| compound | space group | functional | remark | result |
|---|---|---|---|---|
| Ti2Ni-type Mg₂Pd | - | r²SCAN | - | mean atoms-in-molecules (AIM) basin volume for Mg 7.5 Å3; mean atoms-in-molecules (AIM) basin volume for Pd 39.5 Å3 |
| Ra1 Se2 | C2/c, No. 15 | r2SCAN+rVV10 | - | mean atoms-in-molecules (AIM) basin volume for Ra 32.3 Å3; mean atoms-in-molecules (AIM) basin volume for Se 37.1 Å3 |
| Ge1 Nb2 Sb2 Si1 | P4̄m2, No. 115 | r²SCAN | - | (ρλ)_max (worst transport axis) 57.8 ×10⁻¹⁶ Ω m² |
| La1 O6 Pd1 Sb1 | P312, No. 149 | r²SCAN | - | DOS effective mass md* of the conduction band 4.2 mₑ; effective density of states at the conduction band edge at 300 K 2.2e+20 cm⁻³; gap to the next-higher conduction band 0.32 eV; hole effective mass 4.4 mₑ; mdh* 13 mₑ; effective density of states at the valence band edge at 300 K 1.2e+21 cm⁻³ |
| Mn3 Nd2 S12 Sb4 | P1̄, No. 2 | r²SCAN | - | DOS effective mass md* of the conduction band 0.89 mₑ; effective density of states at the conduction band edge at 300 K 2.1e+19 cm⁻³; energy distance to the next-lowest conduction band with the same spin orientation 0.01 eV; hole effective mass 2.5 mₑ; mdh* 3.2 mₑ; effective density of states at the valence band edge at 300 K 1.4e+20 cm⁻³ |
| LiAc2RuO6 | P21/c | r²SCAN | - | modulus of the Ru atomic spin moment with SO coupling 1.54 Bohr magnetons |
| HfNi5Ge | P4/mmm | r²SCAN | - | number of 4p electrons per germanium atom in filled states 3.2; mean energy of the filled germanium 4p states measured from the Fermi level -4.48 eV |
| Ce3 N8 Pu1 Sr4 | R3̄m, No. 166 | r²SCAN | - | effective mass of holes in the a–b plane 1.0 mₑ; effective mass of holes in the c direction 2.9 mₑ |
| TiNbC | P3m1 | r²SCAN | - | plasma frequency ωp 3.07 eV; square root of the mean-square Fermi velocity 3.00 ×10⁵ m/s; product of resistivity and mean free path 16.6 ×10⁻¹⁶ Ω m²; lowest plasma frequency ωp 3.02 eV; ωp,max 3.09 eV; ρλ along the most favorable axis 16.0 ×10⁻¹⁶ Ω m² |
| S4 Tl4 Zr1 | P1̄, No. 2 | r2SCAN+rVV10 | - | E_hull 0.0 meV per atom; cohesive energy Ec 4.03 eV per atom; ρ_calc 7.27 g cm⁻³; ΔEf with SOC -0.892 eV per atom |
| Sr2Pd6AlAs | R-3m | r²SCAN | - | ⟨q_Bader⟩(Sr) 1.46 e; ⟨q_Bader⟩(Pd) -0.76 e; ⟨q_Bader⟩(Al) 1.88 e; ⟨q_Bader⟩(As) -0.22 e |
| Ca1 I3 K1 | Cmcm, No. 63 | r2SCAN+rVV10 | - | number of 3p electrons per potassium atom in filled states 6.0; potassium 3p band centre (filled states only, valence band top at zero) -12.75 eV; number of 5p electrons per iodine atom in filled states 5.7; iodine 5p band centre (filled states only, valence band top at zero) -1.19 eV |
| Cl6 In2 Tl1 Tm1 | R3̄, No. 148 | r2SCAN+rVV10 shifted to the HSE06 gap | - | long-wavelength refractive index 1.97; electronic contribution to the dielectric constant 3.89; index of refraction at 589 nm 2.05; double refraction at long wavelengths 0.019; birefringence at 589 nm 0.035; reciprocal dispersive power 18 |
| Ca1 Cd2 Pd1 | Pnma, No. 62 | r²SCAN | - | mean atoms-in-molecules (AIM) basin volume for Ca 14.9 Å3; mean atoms-in-molecules (AIM) basin volume for Pd 24.3 Å3; mean atoms-in-molecules (AIM) basin volume for Cd 25.1 Å3 |
| Ag2 Cu1 Fe1 O4 | P2/m, No. 10 | r2SCAN+U | - | E(VB) − E(VB−1) in the spin channel of the valence-band maximum 0.10 eV |
| Si1 Te8 V4 | F4̄3m, No. 216 | r2SCAN+rVV10 | - | average volume per atom 26.0 Å³/atom |
| Ca2MnRh4As3 | P-4m2 | r²SCAN | metallic, and in good metals electrons carry most of the heat | K/G 2.91; longitudinal acoustic velocity 5.09 km s⁻¹; vt 2.47 km s⁻¹; average speed of sound 2.78 km s⁻¹; Debye temperature θD 318 K; minimum lattice thermal conductivity 0.82 W m-1 K-1 |
| CoPd2Al8 | C2/m | r²SCAN | - | C_abs/V of a small sphere in water (400–700 nm) 12 μm²/μm³; C_abs/V of a small sphere in water (700–1350 nm) 4.8 μm²/μm³ |
| Ir5 La2 Rh2 | R3̄m, No. 166 | r²SCAN | - | number of 5d electrons per lanthanum atom in filled states 2.2; mean energy of the filled lanthanum 5d states measured from the Fermi level -2.88 eV; number of 4f electrons per lanthanum atom in filled states 0.2; mean energy of the filled lanthanum 4f states measured from the Fermi level -1.86 eV; number of 4d electrons per rhodium atom in filled states 8.2; mean energy of the filled rhodium 4d states measured from the Fermi level -2.53 eV |
| rock salt MnN | - | r²SCAN | metallic, and in good metals electrons carry most of the heat | K/G 1.56; longitudinal acoustic velocity 7.78 km s⁻¹; vt 4.57 km s⁻¹; average speed of sound 5.07 km s⁻¹; Debye temperature θD 721 K; minimum lattice thermal conductivity 2.1 W m-1 K-1 |
| La2Mg4RuPd | Amm2 | r²SCAN | - | number of 4d electrons per palladium atom in filled states 9.5; mean energy of the filled palladium 4d states measured from the Fermi level -3.37 eV |
| Al13 Au9 Y4 | P6̄m2, No. 187 | r²SCAN | - | mean atoms-in-molecules (AIM) basin volume for Y 16.3 Å3; mean atoms-in-molecules (AIM) basin volume for Au 34.3 Å3; mean atoms-in-molecules (AIM) basin volume for Al 8.5 Å3 |
| Ba1 Ca1 O6 Zr2 | Cmmm, No. 65 | r²SCAN | - | theoretical min. direct gap 3.89 eV |
| CuInCr4Se8 | F-43m | r²SCAN | - | bulk modulus K 76 GPa |